First-principles data

Q: What does HSE06 on r2SCAN geometries give for an O atom (bonded to 2 In and 2 Zn at 1.94 to 2.18 Å) (the higher in coupling of 2 such) in In-Zn-O in the amorphous phase (In:Zn at. ratio 1:1) (defect-free, quenched sample 2) (remark: such values missed their lab check; a learned potential made the glass)?
A: The ¹⁷O quadrupole coupling C_Q (eQV_zz/h) is 2.87 MHz.